Crystal, Space group, Method, Remark, Enthalpy of mixing ΔH_mix from the C2/m end members SnO2 and ZrO2 [meV atom⁻¹]
ZrSnO4, C2/m, LDA, doubtful: it includes the strain energy of another functional's geometry, -16.86